hexagonal Si₂Ta (No. 180), vacancy-assisted indium migration, on Si's site, paired with a vacancy of Si; r²SCAN; Bader charge of In in the lowest-energy configuration 0.06 e; magnetic moment of the indium atom in the minimum-energy configuration 0 μ_B; relaxation volume Ω_rel of the lowest-energy state 7.9 Å³; minimum In-Si distance in the ground state 2.59 Å; minimum In-Ta distance in the ground state 2.75 Å